Simulation summary

Calculations on Pb (space group Fm-3m) with LDA yield a Coulomb parameter μ of 0.21, a Morel–Anderson pseudopotential for 25 meV phonons of 0.09 and a repulsive spin-fluctuation interaction strength μs of 0.05.